DFT results

Formula & Symmetry & System & Theory & Isotropic average of the lattice thermal conductivity κl at 300 K from MLP-based BTE calculations [W m⁻¹ K⁻¹] & κph at 300 K along the most thermally conductive direction, from the BTE using a machine learning potential (MLP) [W m⁻¹ K⁻¹] & Lattice thermal conductivity along the least conductive direction at 300 K (BTE, machine-learned potential) [W m⁻¹ K⁻¹] & κL anisotropy (max/min) at 300 K from the phonon BTE with an ML potential & κL,avg (300 K, isotopically pure, BTE, MLIP) [W m⁻¹ K⁻¹] & Mean ratio of phonon linewidth to phonon frequency at 300 K from the Boltzmann equation with MLIP force constants [%] \\
\hline
Li₂SmCuAs₂ & P6₃mc & temperature: 300 & Boltzmann equation in PET-OMat, on a structure that the potential relaxed and DFT didn't & 3.59 & 4.27 & 2.25 & 1.90 & 3.64 & 2.4 \\